Calculated properties

the tetragonal Fr2AsOF5 (100) surface (I4mm, no. 107) (12.7 Å film) was studied in PBEsol (remark: doubtful: the cell isn't fully relaxed), where its computed direct gap Eg,dir equals 3.189 eV. Within HSE06+D3, monoclinic Zr2Sn3Se10 (C2/m, no. 12) is found to have a computed direct gap Eg,dir of 1.512 eV. the monoclinic CuAlSSe (010) surface (Cc, no. 9) (15.3 Å film) was studied in HISS, where its computed direct gap Eg,dir equals 3.433 eV. Sr4CaS5 (I4/mmm) was studied in HISS, where its computed direct gap Eg,dir equals 3.940 eV and its harmonic mean of the directional hole effective masses equals 0.548 m_e. Within HSE06, orthorhombic ScCuSnS3 (Cmc21, no. 36) is found to have a computed direct gap Eg,dir of 2.194 eV. The (001) surface of CaZnO2 (Pnma) (16.0 Å film) was studied in LDA, where its computed direct gap Eg,dir equals 1.682 eV. the rhombohedral Cd4ZnS4Te (11-20) surface (R3m, no. 160) (4.1 Å film) was studied in vdW-DF-cx, where its computed direct gap Eg,dir equals 2.458 eV. Mo4S5Se2Te (Pm) was studied in HSE06+D3, where its computed direct gap Eg,dir equals 1.999 eV. Within HSEsol, the orthorhombic Ca2Pb (100) surface (Pnma, no. 62) (7.4 Å film) is found to have a computed direct gap Eg,dir of 0.482 eV. Experimentally, bulk Ca2Pb (PbCl2 type, Pnma) has a band gap of 0.46 eV. Within HSEsol, the cubic Rb2PdI6 (111) surface (Fm-3m, no. 225) (19.1 Å film) is found to have a computed direct gap Eg,dir of 0.708 eV. Within r²SCAN, the hexagonal Al3As2Sb (10-10) surface (P63mc, no. 186) (10.7 Å film) is found to have a computed direct gap Eg,dir of 1.191 eV. The (001) surface of RbSiH3 (P21/m) (13.2 Å film) was studied in HISS+SOC, where its computed direct gap Eg,dir equals 3.237 eV.